First-principles data

Within DFT (r2SCAN), MgAu6Zn12 [R-3, no. 148] is found to have a bandgap calculated with spin–orbit coupling (SOC) of 0.00 eV.
Within DFT (r2SCAN), Ti6IrSn2 [P-62m, no. 189] is found to have a bandgap calculated with spin–orbit coupling (SOC) of 0.00 eV.
LiSrTlSn [R3m, no. 160] was studied in hybrid DFT (HSE06), where its bandgap calculated with spin–orbit coupling (SOC) equals 0.00 eV.
Mg4PtAu [R-3m, no. 166] was studied in DFT (r2SCAN), where its bandgap calculated with spin–orbit coupling (SOC) equals 0.00 eV.
Within DFT (r2SCAN), Hf2TiNi3PdAs4 [Pm, no. 6] is found to have a bandgap calculated with spin–orbit coupling (SOC) of 0.00 eV.
LaPtBi [P63mc] was studied in r2SCAN+rVV10, where its bandgap calculated with spin–orbit coupling (SOC) equals 0.00 eV.
Hf2FeIr9 [P4/mmm] was studied in DFT (r2SCAN), where its bandgap calculated with spin–orbit coupling (SOC) equals 0.00 eV.
Ba2In3Sn [Pmm2, no. 25] was studied in DFT (r2SCAN), where its bandgap calculated with spin–orbit coupling (SOC) equals 0.00 eV.
Within DFT (r2SCAN), La2PdAu2 [C2/m, no. 12] is found to have a bandgap calculated with spin–orbit coupling (SOC) of 0.00 eV.
Within DFT (r2SCAN), Ba2Pd6AuSi [C2/m] is found to have a bandgap calculated with spin–orbit coupling (SOC) of 0.00 eV.
Y3Mg3Au2Zn [P-62m, no. 189] was studied in DFT (r2SCAN), where its bandgap calculated with spin–orbit coupling (SOC) equals 0.00 eV.
Ba8RhAs3Cl4 [R-3m] was studied in hybrid DFT (HSE06), where its bandgap calculated with spin–orbit coupling (SOC) equals 1.80 eV.